Calculated properties

compound	space group	case	functional	result
indium scandium aluminum oxide In2ScAlO6	#187	point defect Cl_{O} (next to 1 Al), substituted fraction x = 1/18	GGA-PBEsol	lattice constant a 3.381 Å; lattice constant c 12.60 Å; mean distance from the doped site to its nearest neighbour 2.242 Å; change in volume per atom 4.941 %
barium titanate (BaTiO3)	#35	+2.4% biaxial strain in the (110) plane	GGA-PBE	lattice constant a 5.574 Å; lattice constant b 5.771 Å; lattice constant c 4.304 Å